DFT results

Compound  Space group  Functional  Remark  Magnetic moment per atom [Bohr magnetons per atom]
SrEuF4  P4/mmm  r2SCAN meta-GGA  the magnetic order is undecided  1.17
NiCuAl2  Fm-3m  r2SCAN meta-GGA  -  0.00
BiPO4  Cmcm  r2SCAN meta-GGA  -  0.00
MgBeSe2  Pna2_1  r2SCAN+rVV10  -  0.00
Pt7Rh2Te8  R3m  r2SCAN+rVV10  -  0.00
Cu2CdI4  I222  optB86b-vdW  -  0.00
KNa2RhH4  I4/m  r2SCAN meta-GGA  -  0.00
2H-CdI2  P-3m1  rev-vdW-DF2  -  0.00
YBiO2Cl2  Imma  r2SCAN+D4  -  0.00
RbTlMg2F6  Fm-3m  r2SCAN meta-GGA  -  0.00
BaGaF5  P2_12_12_1  r2SCAN meta-GGA  -  0.00
Nd2MgTiO6  R-3  r2SCAN meta-GGA  4f moments left out  0.00
BeCN2  Pbcm  r2SCAN+rVV10  -  0.00
Mg3Zn4Ge4TeO18  P3  GGA-PBEsol  -  0.00
PdIn  Pm-3m  r2SCAN meta-GGA  -  0.00
LiPdH  P4/mmm  r2SCAN meta-GGA  -  0.00
Ba3AlP3  Cmce  r2SCAN+rVV10  -  0.00
TlTmTe2  R-3m  r2SCAN+rVV10  4f moments left out  0.00
LaIr3  R-3m  r2SCAN meta-GGA  -  0.00
BaLa4Y5  P-3m1  GGA-PBE  -  0.00
NpCdPb2  P4/mmm  r2SCAN meta-GGA  -  0.00
BiSbCl6  P3  HSE06+D3  -  0.00
Th2Ni7RhP  Amm2  r2SCAN meta-GGA  -  0.00
CuPN2  R-3m  r2SCAN meta-GGA  -  0.00
K2Na8Ba2O7  P-3m1  r2SCAN meta-GGA  -  0.00
TiMo2B6  R-3m  r2SCAN meta-GGA  -  0.00
ZrCuAs2  P4/nmm  GGA-PBE  -  0.00
Ca3Si2P2N8  P-4  r2SCAN meta-GGA  -  0.00
SrCu  P6_3/mmc  GGA-PBEsol  -  0.00
beta-Cd3TeO6  -  r2SCAN meta-GGA  -  0.00
Ni31Ge5Si7  P321  GGA-PBEsol  -  0.00
SrPtBe  P6_3/mmc  r2SCAN meta-GGA  -  0.00